Simulation summary

Calculations on Sc$_3$Zr$_2$In$_4$ (#12) with r²SCAN yield a product of resistivity and electron mean free path along the least favourable axis of 57.7 ×10⁻¹⁶ Ω m².

Calculations on La$_2$NiIr$_3$Si$_4$ (#115) with r²SCAN yield a product of resistivity and electron mean free path along the least favourable axis of 42.7 ×10⁻¹⁶ Ω m².

Calculations on Zr$_2$NiSi$_3$ (#69) with r²SCAN yield a product of resistivity and electron mean free path along the least favourable axis of 56.7 ×10⁻¹⁶ Ω m².

Calculations on ordered Nb$_2$W$_{0.5}$Mo$_{2.5}$ (#123) with r²SCAN yield a product of resistivity and electron mean free path along the least favourable axis of 9.04 ×10⁻¹⁶ Ω m².

Calculations on Ti$_2$TaPd (#123) with r²SCAN yield a product of resistivity and electron mean free path along the least favourable axis of 14.7 ×10⁻¹⁶ Ω m².

With r²SCAN, we obtain for Ta2Al3 (Fdd2) a product of resistivity and electron mean free path along the least favourable axis of 20.3 ×10⁻¹⁶ Ω m².

Calculations on Fe$_5$Rh$_4$Ir (#123) with r²SCAN yield a product of resistivity and electron mean free path along the least favourable axis of 13.6 ×10⁻¹⁶ Ω m² and a degree of spin polarization of the current of 55 %.

With r²SCAN, we obtain for Sr$_2$AuGa$_5$ (#63) a product of resistivity and electron mean free path along the least favourable axis of 38.6 ×10⁻¹⁶ Ω m².

With r²SCAN, we obtain for MgRuGa$_5$ (#123) a product of resistivity and electron mean free path along the least favourable axis of 16.9 ×10⁻¹⁶ Ω m².

With r²SCAN, we obtain for Ba$_4$In$_2$N (#141) a product of resistivity and electron mean free path along the least favourable axis of 223 ×10⁻¹⁶ Ω m² and a degree of spin polarization of the current of -51 %.

With r²SCAN, we obtain for Eu$_3$Pt$_2$ (#148) a product of resistivity and electron mean free path along the least favourable axis of 46.3 ×10⁻¹⁶ Ω m² and a degree of spin polarization of the current of -47 %.

Calculations on YCoRuSi2 (I-4m2) with r²SCAN yield a product of resistivity and electron mean free path along the least favourable axis of 18.2 ×10⁻¹⁶ Ω m².

Calculations on La$_6$GeAs$_3$S$_2$ (#12) with r2SCAN+rVV10 yield a product of resistivity and electron mean free path along the least favourable axis of 54.3 ×10⁻¹⁶ Ω m².

With r²SCAN, we obtain for YFeNiSi$_2$ (#119) a product of resistivity and electron mean free path along the least favourable axis of 18.3 ×10⁻¹⁶ Ω m².

Calculations on La$_3$CoNi (#12) with r²SCAN yield a product of resistivity and electron mean free path along the least favourable axis of 29.2 ×10⁻¹⁶ Ω m² and a degree of spin polarization of the current of 9 %.

Calculations on SrLaSi$_3$ (#63) with r²SCAN yield a product of resistivity and electron mean free path along the least favourable axis of 52.7 ×10⁻¹⁶ Ω m².

Calculations on RhPd2AgIn4 (R-3m) with r²SCAN yield a product of resistivity and electron mean free path along the least favourable axis of 12.3 ×10⁻¹⁶ Ω m².

With r2SCAN+rVV10, we obtain for Ta4Pd3Se16 (C2/m) a product of resistivity and electron mean free path along the least favourable axis of 297 ×10⁻¹⁶ Ω m².

Calculations on UIrSi (#62) with r²SCAN yield a product of resistivity and electron mean free path along the least favourable axis of 114 ×10⁻¹⁶ Ω m².

Calculations on CaCu$_2$In$_9$ (#141) with r²SCAN yield a product of resistivity and electron mean free path along the least favourable axis of 27.3 ×10⁻¹⁶ Ω m².

With r²SCAN, we obtain for PuZn$_2$P$_2$ (#164) a product of resistivity and electron mean free path along the least favourable axis of 165 ×10⁻¹⁶ Ω m² and a degree of spin polarization of the current of 32 %.

With r²SCAN, we obtain for SrPt$_4$Ga$_2$ (#136) a product of resistivity and electron mean free path along the least favourable axis of 26.0 ×10⁻¹⁶ Ω m².

With r²SCAN, we obtain for FeCoAlSi (#47) a product of resistivity and electron mean free path along the least favourable axis of 30.5 ×10⁻¹⁶ Ω m² and a degree of spin polarization of the current of 19 %.

With r²SCAN, we obtain for Nb$_4$InC$_2$S (#187) a product of resistivity and electron mean free path along the least favourable axis of 51.6 ×10⁻¹⁶ Ω m².

With r²SCAN, we obtain for Ni$_3$IrGe$_2$ (#26) a product of resistivity and electron mean free path along the least favourable axis of 55.1 ×10⁻¹⁶ Ω m².

Calculations on Sc5Se4S (Immm) with r²SCAN yield a product of resistivity and electron mean free path along the least favourable axis of 12.4 ×10⁻¹⁶ Ω m².

With r²SCAN, we obtain for GdZn$_3$ (#63) a product of resistivity and electron mean free path along the least favourable axis of 15.8 ×10⁻¹⁶ Ω m² and a degree of spin polarization of the current of -14 %.

Calculations on IrPdBi$_6$ (#148) with r2SCAN+rVV10 yield a product of resistivity and electron mean free path along the least favourable axis of 21.2 ×10⁻¹⁶ Ω m².

Calculations on Y$_6$Ag$_2$S (#14) with r²SCAN yield a product of resistivity and electron mean free path along the least favourable axis of 57.9 ×10⁻¹⁶ Ω m² and a degree of spin polarization of the current of -29 %.

With r²SCAN, we obtain for Sc$_7$Mg$_2$Co$_2$ (#44) a product of resistivity and electron mean free path along the least favourable axis of 49.8 ×10⁻¹⁶ Ω m² and a degree of spin polarization of the current of 27 %.

With r²SCAN, we obtain for La$_8$RuIn$_3$ (#186) a product of resistivity and electron mean free path along the least favourable axis of 66.9 ×10⁻¹⁶ Ω m².

Calculations on BaAuAl$_2$Sn (#107) with r²SCAN yield a product of resistivity and electron mean free path along the least favourable axis of 45.1 ×10⁻¹⁶ Ω m².